Compound; Symmetry; System; Functional; Remark; dNN(V) at the dislocation core, q = 0 [Å]; q_Löwdin(V) at the dislocation core, defect charge q = 0 [e]; Local magnetic moment of V at the dislocation core, charge state 0 (Hirshfeld partitioning) [μB]; Distance of the lowest-energy site from the dislocation core centre, charge state 0 [Å]; ΔV/V (Voronoi) of its most favorable site in the clean core (q = 0) [%]
Si; Fd-3m; interstitial V at the Lomer edge dislocation, Burgers vector 1/2⟨110⟩, line along ⟨110⟩, glide plane (001), core structure: 5/7 ring, one defect per 15.4 Å of line; r2SCAN; the crystal between the cell's cores is strongly sheared; 2.51; 0.65; 2.42; 1.9; 12.8